{"formula": "CsCl-type RuSi", "sg": "Pm-3m", "xc": "r²SCAN+rVV10", "G [GPa]": 126, "E-modulus [GPa]": 331}
{"formula": "Tb16WP15", "sg": "Im-3m, No. 229", "case": "(310) surface plane", "xc": "DFT-r2SCAN", "remark": "perhaps lowered by a distortion", "γ_surf [J/m^2]": 1.02}
{"formula": "alpha-GaPO4", "xc": "r²SCAN+rVV10", "magnetic moment [Bohr magnetons per atom]": 0.00}
{"formula": "MgZr2O5", "sg": "Cmcm", "xc": "DFT-HSE06", "theoretical minimum direct band gap [eV]": 6.17}
{"formula": "Hf3Mn8Al", "sg": "P3m1, No. 156", "xc": "DFT-r2SCAN", "atomic volume [Å^3/atom]": 15.2}
{"formula": "Y3AsTe2", "sg": "C2/m", "case": "face: (0 0 1)", "xc": "a learned potential, on slabs that it relaxed and DFT didn't", "Wulff-averaged surface energy from slabs optimized by a machine learning interatomic potential without DFT relaxation [J/m^2]": 0.70, "percentage area of the dominant form in the equilibrium habit, from slabs optimised with a machine-learned interatomic potential and not DFT [%]": 66, "flatness of the Wulff polyhedron based on surface slabs relaxed only with a machine-learned force field": 1, "equilibrium crystal shape (ECS) elongation from MLFF-relaxed slabs without DFT relaxation": 1.02, "equilibrium morphology sphericity (slabs optimised by ML potential, not by DFT)": 0.81, "A({001})/A_total in the Wulff construction (slabs relaxed by MLIP only, not DFT) [%]": 1}
{"formula": "SrAgSb", "sg": "P63/mmc, No. 194", "case": "(10-11) surface plane", "xc": "DFT-r2SCAN", "IP [eV]": 2.89}
{"formula": "Al26BP27", "sg": "F-43m, No. 216", "xc": "B3LYP", "theoretical electronic band gap [eV]": 2.93}
{"formula": "Ag8Zn16B8O31Te", "sg": "Cm, No. 8", "xc": "r²SCANh", "E_f [eV atom⁻¹]": -1.57}
{"formula": "CuPdS2", "sg": "Pmna, No. 53", "xc": "r²SCAN+rVV10", "atomic volume [Å^3/atom]": 18.1}
{"formula": "Hf5TaC4", "sg": "C2/m, No. 12", "case": "As in dilute solid solution", "xc": "DFT-r2SCAN", "heat of solution of arsenic on the carbon sublattice [eV]": -0.20, "solution energy of As on the C site at saturation [eV]": 2.44, "misfit volume of substitutional arsenic on the carbon sublattice [Å^3]": 14.9}
{"formula": "YAgTe2", "sg": "P-421m, No. 113", "case": "(100) surface plane", "xc": "r²SCAN+rVV10", "γ_surf [J/m^2]": 0.61}
{"formula": "Ag3InGa2Se6", "sg": "I-4", "case": "(110) surface", "xc": "RPBE", "remark": "relaxed again to a volume 10% larger than its try's", "RPBE adsorption energy of C [eV]": 4.76}
{"formula": "Pr12Ni6Ga", "sg": "Im-3, No. 204", "xc": "DFT-r2SCAN", "atomic volume [Å^3/atom]": 26.8}
{"formula": "CaBi2Ta2O9", "sg": "Cmc21, No. 36", "xc": "DFT-r2SCAN", "position of the hole polaron level relative to the valence band edge [eV]": 1.34, "energy gain upon hole self-trapping [eV]": 0.525}
{"formula": "half-Heusler ZrNiBi", "xc": "r²SCAN+rVV10", "atomic volume [Å^3/atom]": 20.0}